Calculated properties

Y6Al2O (space group Fm-3m), (111) surface, 21.8 Å film by PBEsol -> work function 3.61 eV
hexagonal Zr3NbC2N2 (space group No. 187) by PBEsol+DMFT -> largest lasting moment of a d shell in the paramagnet 0.048 μB, largest instantaneous moment of a d shell 1.654 μB, mass enhancement of the quasiparticles 1.012
triclinic SrCaIn2Al2TeSe7 (space group No. 1) by LDA (remark: doubtful: it includes the strain energy of another functional's geometry) -> formation energy -1.09 eV/atom
Sr2ZnNP (space group P21/m) by HSE06 -> theoretical band gap 1.67 eV
trigonal MgCdHg2Se4 (space group No. 156), neutral Li_{i} center, 32-atom supercell, referenced to the pure elements by HSE06 (remark: doubtful: it includes the strain energy of another functional's geometry) -> formation energy -0.50 eV
NbMo (space group Fd-3m), (110) surface, 9.0 Å film by HSE06 (remark: doubtful) -> density of states within about 0.2 eV of the Fermi level 0.705 states/eV per atom
orthorhombic TiNbPd2Si2 (space group No. 31), As_{Si} center (next to 2 Nb, 4 Pd and 3 Ti), 12.5% As doping by r2SCAN (remark: doubtful: the average over energy may be far from the value at the Fermi level itself, and can even change the other way) -> density of states within about 0.4 eV of the Fermi level 0.552 states/eV per atom
CuAuAl2Se4 (space group I-4) by HSE06 -> density 5.686 g/cm³, mean distance to the nearest neighbour 2.432 Å, lattice constant a 5.753 Å, lattice constant c 11.12 Å, mean distance from Cu to its 4 nearest neighbours 2.460 Å, mean distance from Au to its 4 nearest neighbours 2.604 Å
tetragonal Sc3Rh2Al (space group No. 123), (101)-oriented surface, 12.3 Å thick by r2SCAN -> theoretical band gap 0.00 eV
monoclinic YAgSnTe3 (space group No. 11) by PET-OMAD-S (machine-learned potential) -> formation energy -0.67 eV/atom
MgZn4S3Te2 (space group R3m) by PBEsol -> shear modulus (Hill average) 21.36 GPa, Young's modulus (Hill average) 57.06 GPa, elastic constant C11 92.35 GPa, elastic constant C12 40.65 GPa, elastic constant C13 34.66 GPa
hexagonal Ni5Al (space group No. 189), Hg_{Al} center, on 1 of 6 sublattice sites by WC -> density of states within about 0.4 eV of the Fermi level 1.484 states/eV per atom, spin polarisation near the Fermi level -22.48 %, net spin moment of the cell 5.994 μB, largest spin moment on one atom 0.232 μB
rhombohedral Bi3S4 (space group No. 166), P_{S} center (3-fold site), on 1 of 16 sublattice sites by HISS -> density of states within about 0.4 eV of the Fermi level 0.262 states/eV per atom
LuCuO3 (space group Pnma) by r2SCAN+D3(BJ)-ATM (remark: doubtful) -> hole mass (harmonic mean over directions) 2.734 m_e
hexagonal Mg3RhPd2Ga3 (space group No. 189), neutral Vac_{Mg} center, cell size N_atoms = 27 by MS0 (remark: doubtful: the cells may differ in a second way, such as a distortion that only some of them made, so their differences needn't come from the stated change) -> density of states within about 0.4 eV of the Fermi level 0.367 states/eV per atom
rhombohedral ordered ScAs0.5Sb0.5 (space group No. 166), Sn_{Sb} center, on 1 of 7 sublattice sites by PBEsol -> substitution energy 1.05 eV